Computed values

crystal, symmetry, case, method, remark, "change in the relaxed work of separation per Ru atom (its segregation energy from the crystal to the new surface, negative if it embrittles) [eV]", relative change in the relaxed work of separation (from the pure crystal's) [%], relaxed work of separation (both faces together) [J/m²]
NTa, P-6m2, "decohesion at a (10-10) layer of ruthenium atoms substituting for tantalum, WC-type structure, 2.95 Ru per nm² or 1 per 4 primitive cells of the plane, neutral cell, cut between atomic planes 1.70 Å apart, with N outermost on one side and Ta on the other", PBEsol on rescaled r2SCAN geometries, "not checked against measurements; may be of another magnetic state; the clean faces are a reconstruction, which may need heat to form", -0.65, -7.4, 3.89